According to TPSS, Ag2AlF6Li in Fm-3m, no. 225 (remark: doubtful: it includes the strain energy of another functional's geometry) has a formation energy per atom of -2.39 eV/atom.
According to OFR2, IrRuSe6Sr in P312, no. 149 has a formation energy per atom of -0.53 eV/atom.
According to PET-OMAD-S (machine-learned potential), ordered K3AuSe1.5S0.5 in R3, no. 146 has a formation energy per atom of -0.94 eV/atom.
According to r2SCAN+SOC, ordered Ga0.25Al0.75P0.75Sb0.25 in Cm, no. 8 has a formation energy per atom of -0.50 eV/atom.
According to PET-OMat-S (machine-learned potential), As2NSr4 in I4/mmm, no. 139 has a formation energy per atom of -0.92 eV/atom.
At the SevenNet-0 (machine-learned potential) level, BBeMg2N3 in P6_3/mmc, no. 194 shows a formation energy per atom of -0.89 eV/atom.
At the vdW-DF-cx level, W2TiMoSe8 in P3m1 (remark: doubtful: it includes the strain energy of another functional's geometry) shows a formation energy per atom of -0.71 eV/atom.
According to r2SCAN+rVV10, In2SnSrZn in I4mm, no. 107 (remark: doubtful: it includes the strain energy of another functional's geometry) has a formation energy per atom of -0.41 eV/atom.
At the hybrid DFT (HSE06) level, ordered In0.5Al0.5S in C2/c, no. 15 shows a formation energy per atom of -0.91 eV/atom.
At the r2SCAN+D3(BJ)+SOC level, AlCuSe4Si in I-4, no. 82 shows a formation energy per atom of -0.63 eV/atom.
At the rSCAN level, Zn3S2Te in P3m1 (remark: doubtful: it includes the strain energy of another functional's geometry) shows a formation energy per atom of -0.78 eV/atom.
At the MACE-MPA-0 (machine-learned potential) level, GeO8Y4 in C2/m, no. 12 shows a formation energy per atom of -3.17 eV/atom.
At the hybrid DFT (HSE06) level, HfTaGaC in P-3m1 shows a formation energy per atom of -0.75 eV/atom.
At the MS2 level, ordered CdSe0.25Te0.75 in Amm2, no. 38 (remark: doubtful: it includes the strain energy of another functional's geometry) shows a formation energy per atom of -0.43 eV/atom.
At the PET-OMat-S (machine-learned potential) level, Ag3Pd4 in I4/mmm, no. 139 shows a formation energy per atom of -0.05 eV/atom.
According to mBEEF, ordered SrCuSi0.5Ge0.5 in P-6m2, no. 187 has a formation energy per atom of -0.39 eV/atom.
According to r2SCAN-L, B4CaTi in P6/mmm, no. 191 has a formation energy per atom of -0.63 eV/atom.
According to PET-OMAD-S (machine-learned potential), ordered Ge0.2Si0.8C in Imm2, no. 44 has a formation energy per atom of -0.14 eV/atom.
According to r2SCAN+D3(BJ)-ATM, lanthanum copper oxytelluride in P4/nmm, no. 129 has a formation energy per atom of -2.10 eV/atom.
According to PET-OMAD-S (machine-learned potential), Cl6RbSn2Tl in R3, no. 146 has a formation energy per atom of -1.23 eV/atom.
At the optB88-vdW level, BiScSe3 in P2_1/m, no. 11 (remark: doubtful: it includes the strain energy of another functional's geometry) shows a formation energy per atom of -1.05 eV/atom.
At the hybrid DFT (HSE06) level, MgRhZr2 in P4mm, no. 99 shows a formation energy per atom of -0.50 eV/atom.
At the DFT (PBEsol) level, Mg3Ag2In in P4/mmm shows a formation energy per atom of -0.20 eV/atom.
At the DFT (r2SCAN) level, AuCuSi in F-43m shows a formation energy per atom of 0.03 eV/atom.
According to DFT (PBEsol), Au2La4O in I4/mmm, no. 139 has a formation energy per atom of -1.24 eV/atom.
According to PET-OMAD-S (machine-learned potential), chalcopyrite lithium indium sulfide has a formation energy per atom of -0.95 eV/atom.
According to DFT-LDA, lanthanum fluoroselenide in P-6m2, no. 187 has a formation energy per atom of -3.13 eV/atom.
At the DFT (PBEsol) level, AuCuBr6 in R-3 shows a formation energy per atom of -0.24 eV/atom.
At the MS2 level, Ti2InN in P63/mmc (remark: doubtful: it includes the strain energy of another functional's geometry) shows a formation energy per atom of -1.16 eV/atom.
At the hybrid DFT (HSE06) level, AgCu2Pt in Ama2 (remark: doubtful: it includes the strain energy of another functional's geometry) shows a formation energy per atom of -0.05 eV/atom.
At the DFT-LDA level, AgKPo in P4/nmm, no. 129 shows a formation energy per atom of -0.48 eV/atom.
At the mBEEF level, ScHfZr2 in P4/mmm shows a formation energy per atom of 0.06 eV/atom.